Computed values

| formula | space group | case | theory | remark | result |
|---|---|---|---|---|---|
| GaTe | - | sheet | DFT-PBEsol | - | m$_h$* (harmonic average over directions) 2.221 m0; in-plane ⟨Y$_{2D}$⟩ 58.76 N/m |
| InSn$_2$NbO$_6$ | P4/mmm, no. 123 | on the lattice of InPb2NbO6 | DFT-PBEsol | doubtful | m$_h$* (harmonic average over directions) 0.666 m0 |